* AsSTh(100) surface (space group No. 129), t_film = 7.9 Å: r²SCAN electron affinity (EA) 3.9 eV
* LuNbO₄(001) surface (space group No. 12), t_film = 6.7 Å: HSE electron affinity (EA) 3.3 eV
* OZn(001) surface (space group No. 62), t_film = 7.8 Å: HSEsol electron affinity (EA) 3.3 eV [observed: OZn (P63mc): electron affinity 4.17 eV (from conduction band minimum versus vacuum)]
* CsCdAs (space group P4/nmm), (100) surface, 11.5 Å film: HISS electron affinity (EA) 2.3 eV
* WTe2, S substituting for Te in a sheet, 1 in 24: HSE (remark: doubtful) electron affinity (EA) 3.6 eV
* Na5HCl4 (space group I4/mmm), (100) surface, 7.8 Å film: PBEsol+D3(BJ) electron affinity (EA) 1.9 eV
* CuIrS₂(100) surface (space group No. 10), t_film = 11.8 Å: r²SCAN electron affinity (EA) 3.6 eV
* Sr2AlGeP (space group P21/m), (010) surface, 4.2 Å film: GGA-PBEsol electron affinity (EA) 2.1 eV
* MgSiSr(100) surface (space group No. 62), t_film = 15.5 Å: TASK electron affinity (EA) 3.7 eV
* BGa₂N₂P(100) surface (space group No. 44), t_film = 6.4 Å: r²SCAN electron affinity (EA) 3.5 eV
* CdO₃Zn₂(010) surface (space group No. 9), t_film = 15.1 Å: r²SCAN electron affinity (EA) 4.9 eV
* Bi₂SeTe₂(010) surface (space group No. 11), t_film = 10.8 Å: HSE12s (remark: doubtful: the cell's symmetry or starting geometry may have kept it from a lower structure) electron affinity (EA) 4.8 eV
* BaO₃Si(001) surface (space group No. 19), t_film = 18.7 Å: SCAN+rVV10 electron affinity (EA) 0.6 eV
* S₄Sb₆Te₅ (space group No. 8), 2D sheet, thickness of 2 layers: rVV10 (remark: doubtful) electron affinity (EA) 4.7 eV
* Hf₂S₇Se₃Zr₃ (space group No. 8), 2D sheet, thickness of 2 layers: rev-vdW-DF2 (remark: doubtful) electron affinity (EA) 5.5 eV
* As₂O₃, neutral O vacancy (site 1 of 3) in a sheet, calculated in a cell of 20 atoms: HSE electron affinity (EA) 2.0 eV